Simulation summary

formula  system  method  remark  in-plane IR intensity per cell (x + y) [km/mol]
α-cristobalite SiO2(101) with 4.9 single silanols per nm²  band of the Si-O stretch of OH bonded to Si (mixed with the motion of the slab's own bonds; bend of OH bonded to Si; the higher in wavenumber of 2 such; 6 modes per cell) at the reacting site after the step O-H* + MoOCl4 → O-MoOCl3* + HCl, 1.6 nm² cell  PBEsol  not checked against measurements; the product may have lower forms; rough, from few k-points  530